{"compound": "B1 Pt1 Rh2 Sc1", "space_group": "P4/mmm", "method": "DFT (LDA)", "volume [Å3/atom]": 13.6}
{"compound": "Co2 Ni1 Ru2", "space_group": "P2/m", "system": "-3% (001) biaxial strain", "method": "rev-vdW-DF2", "theoretical E_g [eV]": 0.00}
{"compound": "O5 Ta1 V1", "space_group": "P-1", "method": "BEEF-vdW", "energy of mixing ΔE_mix (reference states: Ta2O5 and V2O5, both in space group C2/c) [meV atom⁻¹]": 21.58}
{"compound": "Hg1 W3", "space_group": "Pm-3n", "method": "DFT (LDA)", "theoretical E_g [eV]": 0.00}
{"compound": "Co3 Cs1 K2 Se6", "space_group": "C2/m", "method": "DFT (LDA)", "remark": "doubtful", "directional harmonic mean hole mass ⟨1/m_h*⟩⁻¹ [m_e]": 1.754}
{"compound": "K1 Se8", "space_group": "I-4m2", "method": "DFT-PBEsol", "theoretical E_g [eV]": 0.00}
{"compound": "SnGe", "space_group": "P-6m2", "system": "-1.5% uniaxial strain along [0001]", "method": "PET-OMat-S (machine-learned potential)", "volume [Å3/atom]": 29.8}
{"compound": "Hf1 S6 Sn2", "space_group": "R-3", "system": "at 0.5 GPa", "method": "rVV10", "remark": "without LO-TO splitting", "top zone-centre optical mode [cm-1]": 314}
{"compound": "A15 Fe", "system": "+2.4% (001) biaxial strain, out-of-plane dimension fixed", "method": "DFT-r2SCAN", "theoretical E_g [eV]": 0.00, "lab value": "unstrained Fe (Im-3m): band gap = 0 eV (a metal, no gap)"}
{"compound": "Mg1 Ni3 Sc4", "space_group": "Im-3m", "method": "DFT-r2SCAN", "formation energy per atom [eV atom⁻¹]": -0.28}
{"compound": "Li1 Rh1 Te2", "space_group": "P-3m1", "method": "DFT-r2SCAN", "volume [Å3/atom]": 21.9}
{"compound": "In6 Rh1", "space_group": "P4/mmm", "system": "fixed NiIn6 cell", "method": "PBEsol+DMFT", "theoretical E_g [eV]": 0.00}
{"compound": "Rh5 Ta3", "space_group": "Cmmm", "method": "DFT-r2SCAN", "formation energy per atom [eV atom⁻¹]": -0.56}
{"compound": "Cl3 Na1 Sn1", "space_group": "R3c", "method": "PET-MAD-S 1.6 (machine-learned potential)", "formation energy per atom [eV atom⁻¹]": -1.53}
{"compound": "K1 O1 Rb1", "space_group": "P42/mmc", "method": "DFT-r2SCAN", "average electron effective mass [m_e]": 0.39}
{"compound": "Au1 Cu4 La1", "space_group": "F-43m", "method": "DFT (LDA)", "volume [Å3/atom]": 14.8}
{"compound": "Co1 Si1 Ta4", "space_group": "I422", "system": "+1.6% strain applied along the [110] axis", "method": "DFT-r2SCAN", "density of states within about 0.2 eV of the Fermi energy [states/eV per atom]": 0.870, "E_strained − E_unstrained [meV atom⁻¹]": 3.918, "axial stress under uniaxial loading (tensile positive) [GPa]": 4.865}
{"compound": "Al1 As3 B1 Ga1", "space_group": "Imm2", "method": "DFT-HSE06", "remark": "without LO-TO splitting", "top zone-centre optical mode [cm-1]": 603}
{"compound": "S6 Ta1 Ti1 V1", "space_group": "P3m1", "system": "fixed TiSnTaS6 cell", "method": "r2SCAN+D3(BJ)", "magnetic moment [μB per atom]": 0.12}
{"compound": "Sc2AlN3", "space_group": "Immm", "system": "at 5 GPa", "method": "DFT-PBEsol", "lowest ω_opt(Γ) (< 0 if imaginary) [cm-1]": 163.2, "average lattice thermal conductivity at room temperature [W m⁻¹ K⁻¹]": 17.68, "direction-averaged lattice contribution to the thermal conductivity at room temperature with every element isotopically pure [W m⁻¹ K⁻¹]": 17.69}
{"compound": "Cu2In3", "space_group": "P-3m1", "method": "r2SCAN-L", "density of states within about 0.2 eV of the Fermi energy [states/eV per atom]": 0.373}
{"compound": "ordered Sn0.25Si0.25Ge0.5", "space_group": "P3m1", "system": "+3% strain applied along the [1-100] axis", "method": "GFN1-xTB (tight binding)", "remark": "without LO-TO splitting", "top zone-centre optical mode [cm-1]": 344}
{"compound": "Mg2ZnCd3S2Se4", "space_group": "P1", "method": "PET-OMat-S+D3(BJ) (machine-learned potential)", "polycrystalline shear wave velocity [km/s]": 1.906, "elastic Debye temperature θ_D [K]": 217.3}
{"compound": "Ag1 Al1 S2", "space_group": "R-3m", "method": "DFT-r2SCAN", "remark": "without LO-TO splitting", "top zone-centre optical mode [cm-1]": 464}
{"compound": "Co3 Te4 V1", "space_group": "P-43m", "method": "DFT-r2SCAN", "lowest ω_opt(Γ) (< 0 if imaginary) [cm-1]": 69.91}
{"compound": "Cu1 Mg2 Ni1", "space_group": "Fm-3m", "method": "HSE12", "density of states within about 0.2 eV of the Fermi energy [states/eV per atom]": 0.294, "mean magnitude of the group velocity on the Fermi surface [10⁵ m/s]": 11.48}
{"compound": "Pb7S2SeTe4", "space_group": "R3m", "method": "PET-MAD-S 1.6 (machine-learned potential)", "lowest ω_opt(Γ) (< 0 if imaginary) [cm-1]": 19.28}
{"compound": "Si2 Ta1 Ti1", "space_group": "Pmn21", "system": "fixed ZrTiSi2 cell", "method": "DFT-r2SCAN", "λ": 0.492, "electronic mean free path ℓ at room temperature [nm]": 4.403}
{"compound": "B2 RhMn", "method": "DFT-r2SCAN", "magnetic moment [μB per atom]": 2.07}
{"compound": "Cd4Bi", "space_group": "P-3m1", "method": "PET-OMat-S (machine-learned potential)", "remark": "without LO-TO splitting", "top zone-centre optical mode [cm-1]": 127}
{"compound": "Ba2 Li1 Pd1", "space_group": "R3m", "method": "vdW-DF-C09", "theoretical E_g [eV]": 0.00}
{"compound": "Ge4 Ir1 Mn2 Ru1 Y2", "space_group": "C222", "method": "DFT-PBEsol", "density of states within about 0.4 eV of the Fermi energy [states/eV per atom]": 0.574, "spin polarization ratio near the Fermi energy [%]": -20.76, "G_Hill [GPa]": 67.05, "polycrystalline Young's modulus (Hill) [GPa]": 173.7, "highest zone-center phonon frequency of the computed cell [cm-1]": 303.8, "largest local magnetic moment (spin contribution) [Bohr magnetons]": 2.746}